Computed values

According to r2SCAN, I at a vacancy trap on the C sublattice of cubic tantalum(IV) carbide (TaC) (Fm-3m) (I coordinated by 6 Ta and 12 C) has a lowest of the three local vibrational mode energies of I (host atoms fixed) of 29 meV, a ħω_2 of I in the frozen host (ω1 ≤ ω2 ≤ ω3) of 29 meV and a highest I vibrational frequency ħω in the rigid-lattice approximation of 29 meV.